Calculated properties

PBEsol+DMFT run on Zr2Ti3Ir (R-3m) finished: max. long-lived d moment (PM state) = 0.147 μB, max. d-shell μ_inst = 1.632 μB, mass enhancement factor = 1.138
PBEsol+DMFT run on chromium(II) selenide (CrSe) (P63/mmc) finished: max. long-lived d moment (PM state) = 3.759 μB, max. d-shell μ_inst = 3.930 μB
PBEsol+DMFT run on SrMo2Si2C (P4/mmm) finished: max. long-lived d moment (PM state) = 0.173 μB, max. d-shell μ_inst = 1.725 μB, mass enhancement factor = 1.157
PBEsol+DMFT run on MoCr5 (C2/m) finished: max. long-lived d moment (PM state) = 0.163 μB, max. d-shell μ_inst = 1.968 μB, mass enhancement factor = 1.236
PBEsol+DMFT run on A15 Nb3Sn (Pm-3n), -2% uniaxial strain along [111] finished: max. long-lived d moment (PM state) = 0.173 μB, max. d-shell μ_inst = 1.745 μB, mass enhancement factor = 1.126
PBEsol+DMFT run on CoGa2Se4 (I-42m), fixed MnGa2Se4 cell finished: max. long-lived d moment (PM state) = 2.772 μB, max. d-shell μ_inst = 2.827 μB
PBEsol+DMFT run on PdSnF6 (R-3), (0001) biaxial strain, ε = +1.5% finished: max. long-lived d moment (PM state) = 1.847 μB, max. d-shell μ_inst = 1.886 μB
PBEsol+DMFT run on BaMnSb (P4/nmm) (remark: not the ground state) finished: max. long-lived d moment (PM state) = 3.643 μB, max. d-shell μ_inst = 3.728 μB